1. ScTi3Ru4 (Pmmm): r²SCAN mean imaginary dielectric constant ε₂ due to interband transitions at wavelengths of 800 to 2500 nm 13
2. P4 Sc2 Ti1 Zr1 (#10): r²SCAN mean imaginary dielectric constant ε₂ due to interband transitions at wavelengths of 800 to 2500 nm 12
3. Hf4 Ru3 Zn1 (#47): r²SCAN mean imaginary dielectric constant ε₂ due to interband transitions at wavelengths of 800 to 2500 nm 27
4. Rh2 Zr1 (#62): r²SCAN mean imaginary dielectric constant ε₂ due to interband transitions at wavelengths of 800 to 2500 nm 48
5. LaCo2 (P6/mmm): r²SCAN mean imaginary dielectric constant ε₂ due to interband transitions at wavelengths of 800 to 2500 nm 29
6. B2 Nb2 Ru5 Sn1 (#127): r²SCAN mean imaginary dielectric constant ε₂ due to interband transitions at wavelengths of 800 to 2500 nm 18
7. Au2 Ge4 La3 (#12): r²SCAN mean imaginary dielectric constant ε₂ due to interband transitions at wavelengths of 800 to 2500 nm 26
8. Cr3Si-type V3Ni: r²SCAN mean imaginary dielectric constant ε₂ due to interband transitions at wavelengths of 800 to 2500 nm 71
9. Ag1 Ga1 In1 Zr1 (#47): r²SCAN mean imaginary dielectric constant ε₂ due to interband transitions at wavelengths of 800 to 2500 nm 21
10. Fe2 Ni1 Pt1 (#47): r²SCAN mean imaginary dielectric constant ε₂ due to interband transitions at wavelengths of 800 to 2500 nm 23
11. Au3 N2 Sc7 (#65): r²SCAN mean imaginary dielectric constant ε₂ due to interband transitions at wavelengths of 800 to 2500 nm 21
12. Ca1 Ga12 Ir6 (#166): r²SCAN mean imaginary dielectric constant ε₂ due to interband transitions at wavelengths of 800 to 2500 nm 30
13. In3 Ir1 Sc4 (#123): r²SCAN mean imaginary dielectric constant ε₂ due to interband transitions at wavelengths of 800 to 2500 nm 28
14. Dy1 Ge1 Ni1 (#62): r²SCAN mean imaginary dielectric constant ε₂ due to interband transitions at wavelengths of 800 to 2500 nm 19
15. Y6Ge3Se2S (C2/m): r²SCAN mean imaginary dielectric constant ε₂ due to interband transitions at wavelengths of 800 to 2500 nm 13
16. La2 Si3 Zn1 (#69): r²SCAN mean imaginary dielectric constant ε₂ due to interband transitions at wavelengths of 800 to 2500 nm 37